Calculated properties

an adlayer of Me-amd on Al/Cu-terminated θ-CuAl2(101), 1.41 nm² cell, Me-amd: N,N'-dimethylacetamidinate
functional: r2SCAN+rVV10//rev-vdW-DF2
remark: not checked against measurements; the surface itself rearranges; may be far too high, as forms that rebuild the surface were set aside
coverage-dependent average formation energy per adsorbate, θ = 5.0 nm⁻², relative to CH4, NH3 and H2 in the gas phase: 4.81 eV

an adlayer of atomic F on Al-terminated NiAl(100), 1.0 nm² cell
functional: optB88-vdW//rev-vdW-DF2
remark: not checked against measurements
E_f per adsorbate at 1.0 nm⁻² (average, referenced to F2(g)): -4.95 eV
E_f per adsorbate at 4.0 nm⁻² (average, referenced to F2(g)): -4.89 eV
E_f per adsorbate at 6.0 nm⁻² (average, referenced to F2(g)): -4.84 eV
E_f per adsorbate at 8.0 nm⁻² (average, referenced to F2(g)): -4.83 eV
E_f per adsorbate at 10.0 nm⁻² (average, referenced to F2(g)): -4.82 eV
E_f per adsorbate at 12.1 nm⁻² (average, referenced to F2(g)): -4.78 eV